First-principles data

| compound | space group | case | method | remark | isotropic HFCC for lanthanum-139 [MHz] | anisotropic ¹³⁹La hyperfine coupling constant b (A∥ = a + 2b) [MHz] |
|---|---|---|---|---|---|---|
| hexagonal La2O3 | P-3m1 | Ti on La's site, charge 0, spin 1/2, about Cs symmetry, nucleus: La with 7 O at 2.34 to 2.73 Å, 3.42 Å from the atom with the most spin, mean of 2 alike | r2SCAN on HSE06 geometries | hardly checked against measurements for such a metal; the isotropic part lacks core polarization | 0.09 | -0.02 |